Mn4GeS8 (001) surface [F-43m, #216], 4.6 Å slab / r2SCAN+rVV10 / vacuum work function: 5.44 eV
Rh2Pd3, (0001)-oriented slab, thickness ≈ 11 Å, indexed as {111} in the underlying cubic cell, Co substituted for the outermost Rh / DFT-PBEsol / vacuum work function: 4.92 eV
AuBi, (001)-oriented slab, approx. thickness 12 Å, Pd instead of the outermost Au / DFT-HSE06 / vacuum work function: 4.44 eV
Nb2ZnAl3 (10-10) surface [P63/mmc, #194], 8.9 Å slab / optB88-vdW / vacuum work function: 4.45 eV
Rh3Ga, (111) film, about 13 Å thick, with Pt for the outermost Ga / rev-vdW-DF2 / vacuum work function: 5.55 eV
Sc2Pd2Ge3 (110) surface [Cmcm, #63], 7.8 Å slab / DFT-HSE06 / vacuum work function: 3.52 eV
AuCoS2 [R-3m], (10-10) surface, 5.7 Å film / LDA+U / vacuum work function: 5.55 eV
RbIrTe2 (11-20) surface [R-3m, #166], 4.1 Å slab / TASK (remark: doubtful) / vacuum work function: 3.16 eV
GdPt2Si2 (100) surface [P4/nmm, #129], 4.2 Å slab / DFT-PBEsol / vacuum work function: 4.34 eV
Sc5CN4 (001) surface [I4/m, #87], 9.0 Å slab / DFT-HSE06 / vacuum work function: 4.40 eV
Ti6Co5Cu (001) surface [Immm, #71], 12.5 Å slab / DFT-r2SCAN (remark: doubtful) / vacuum work function: 4.16 eV
Hf2GaN (11-20) surface [R-3m, #166], 7.9 Å slab / DFT-r2SCAN / vacuum work function: 3.50 eV